Simulation summary

Within rSCAN, the (001) surface of FeSi-type RuSi (#198) (t$_{film}$ = 4.7 Å) (remark: doubtful: it includes the strain energy of another functional's geometry) is found to have a γ$_{surf}$ of 2.1 J/m2.
The (100) surface of orthorhombic Ni$_{3}$Sn (#59) (t$_{film}$ = 8.4 Å) was studied in r²SCAN (remark: doubtful: it includes the strain energy of another functional's geometry), where its γ$_{surf}$ equals 1.6 J/m2.